TiFe3 intermetallic (P4/mmm, No. 123)
functional: LAK
remark: doubtful
total magnetic moment per atom: 1.4 μB/atom

Ba5V2SbO10 (Cm, No. 8)
functional: PBE+U
total magnetic moment per atom: 0.2 μB/atom

Ru2Co3Al5 intermetallic (P-6m2, No. 187)
functional: DFT-LDA
total magnetic moment per atom: 0.1 μB/atom

MnFeSb (manganese iron antimonide) (P-62m, No. 189)
functional: SCAN
total magnetic moment per atom: 1.8 μB/atom

Sr2MnTeO6 (I4/m, No. 87)
functional: DFT (PBE)
total magnetic moment per atom: 0.5 μB/atom

TiVO4 (titanium vanadium oxide) (Cmmm, No. 65), +1% biaxial strain in the (001) plane
functional: DFT (PBE)
total magnetic moment per atom: 0.2 μB/atom

Nb3MoO8 (niobium molybdenum oxide) (Cmmm, No. 65), -1% biaxial strain in the (100) plane
functional: r2SCAN meta-GGA
total magnetic moment per atom: 0.2 μB/atom

TiReSe4 (titanium rhenium selenide) (P-6m2, No. 187)
functional: DFT (PBE)
total magnetic moment per atom: 0.1 μB/atom

Ba2RuTaO6 (barium ruthenium tantalum oxide) (Fm-3m, No. 225), +3% uniaxial strain along [001]
functional: r2SCAN meta-GGA
total magnetic moment per atom: 0.1 μB/atom

VNb2TaO8 (vanadium niobium tantalum oxide) (P2/m, No. 10), -1.5% biaxial strain in the (100) plane
functional: DFT (PBE)
remark: doubtful
total magnetic moment per atom: 0.2 μB/atom

CaFeSi2O6 (C2/c, No. 15), spins ferromagnetic
functional: r2SCAN meta-GGA
total magnetic moment per atom: 0.4 μB/atom

Mn2Co3Ni3 (P-4m2)
functional: TPSS
total magnetic moment per atom: 1.4 μB/atom